Calculated properties

BH(ads) → B(ads) + H(ads) on Rh(111) at 13.9 nm⁻² F precoverage (1.01 nm² surface supercell) was studied in RPBE//rev-vdW-DF2 (remark: an adsorbed atom has sunk below the surface; only an estimate, as no saddle converged), where its reverse activation barrier from the separately adsorbed products equals 0.83 eV.
Within optB88-vdW//rev-vdW-DF2, the reaction Si3H8* → SiH3SiH2* + SiH3* on Si-terminated C54-TiSi2(111) precovered with 10.3 Cl per nm² (1.36 nm² surface supercell) (remark: the same calculation in rev-vdW-DF2 missed its lab check on clean surfaces' barriers; the surface itself rearranges; the layer rearranges into a higher form than its reference, and a lower one may exist; the layer rearranges into a lower form than its reference; the layer has a lower arrangement that the search missed; the saddle has no imaginary mode on a rigid slab; counts from the reactant's rearranged layer; the top may be too high, as its layer is in a higher form than the reactant's; may include a further rebuilding of the surface) is found to have a reverse activation barrier from the separately adsorbed products of 2.11 eV.
Within rev-vdW-DF2, the reaction NH* → H* + N* on Al/Ni-terminated NiAl(110) precovered with 10.7 O per nm² (0.94 nm² surface supercell) (remark: this method missed its lab check on clean surfaces' barriers; the surface itself rearranges) is found to have a reverse activation barrier from the separately adsorbed products of 1.18 eV and an energy of the transition state less that on the clean surface, both relative to the gas of -0.37 eV.
Within RPBE//rev-vdW-DF2, the reaction CCH2CH2CCCH2CHC* → CCH2CH2C* + CCH2CHC* on Ir(211) precovered with 3.7 O per nm² (1.09 nm² cell) is found to have a reverse activation barrier from the separately adsorbed products of 1.13 eV and an energy of the transition state less that on the clean surface, both relative to the gas of 1.17 eV.
Within optB88-vdW//rev-vdW-DF2, SiH₄(a) → SiH₃(a) + H(a) on the Mo(110) surface with a preadsorbed bromine density of 3.6 atoms/nm² (1.12 nm² surface supercell) (remark: the same calculation in rev-vdW-DF2 missed its lab check on clean surfaces' barriers; an adsorbed state may be short-lived) is found to have a reverse activation barrier from the separately adsorbed products of 0.54 eV.
the reaction Si2H6* → SiH3SiH2* + H* on Si-terminated tetragonal MoSi2(112) precovered with 7.3 O per nm² (1.24 nm² cell) was studied in RPBE//rev-vdW-DF2 (remark: the surface itself rearranges; the layer rearranges into a lower form than its reference; the layer has a lower arrangement that the search missed; counts from the reactant's rearranged layer; may include a further rebuilding of the surface; a lower path may have been missed), where its reverse activation barrier from the separately adsorbed products equals 1.34 eV.
Within RPBE//rev-vdW-DF2, the elementary step SiI₃* → SiI₂* + I* on CoSi(100) (Co/Si termination, O precoverage 7.7 nm⁻²) (1.17 nm² surface supercell) (remark: the surface itself rearranges; the layer rearranges into a lower form than its reference; the layer rearranges into a higher form than its reference, and a lower one may exist; the layer has a lower arrangement that the search missed; the saddle has no imaginary mode on a rigid slab) is found to have a reverse activation barrier from the separately adsorbed products of 0.00 eV.
Within r2SCAN+rVV10//rev-vdW-DF2, the surface reaction N₂H₄(ads) + O(ads) → NH₂NH(ads) + OH(ads) on Ru(0001) bearing 5.9 preadsorbed O per nm² (1.02 nm² surface supercell) (remark: the same calculation in rev-vdW-DF2 missed its lab check on clean surfaces' barriers) is found to have a reverse activation barrier from the separately adsorbed products of 0.55 eV and an energy of the transition state less that on the clean surface, both relative to the gas of 0.39 eV.